Crystal; Case; Method; Remark; Result
fluorinated α-Al2O3(1-102), with 8.2 terminal F and 8.2 bridging F per nm²; -; HSE06 ΔSCF on r²SCAN+rVV10 geometries; "its lab check passed, but had no case like this; the surface is metastable, as it has a lower form; its calibration, in a metal, may not carry over"; core-level Al 2p3/2 binding energy (interior line, about 6 Å deep, from the vacuum level, calibrated to one measured line) 84.38 eV
clean (110) surface of RuAl; "surface Al atom (bonded to 6 Ru and 3 Al, and to Ta of the adsorbate; 0.1 Å below the adsorbate-free surface's top heavy atom) beside reacted Ta(NMe2)5 (split into C8H24N4Ta (on Al and Ru), C2H5N (on Al and Ru) and H (on Ru)), adsorption density 1.00 nm⁻²"; PBEsol ΔSCF on r²SCAN+rVV10 geometries; "its lab check passed, but had no case like this; its calibration, in a metal, may not carry over; other products may be lower"; core-level Al 2p3/2 binding energy (from the Fermi level, calibrated to one measured line) 71.81 eV